## bare W(110) surface, surface W atom (bonded to H and 10 W, and to B of the adsorbate; 0.1 Å above the adsorbate-free surface's top heavy atom; one of 2 alike) beside intact adsorbed B2H6, coverage = 0.88/nm2
r2SCAN+rVV10 results
remark: partly dissociated, with a bond stretched by over 18%; at best metastable, as a reacted form is lower
bond length W-H: 1.79 Å
shortest bond length W-W: 2.72 Å
longest bond length W-W: 3.18 Å
bond length W-B (to the adsorbate): 2.32 Å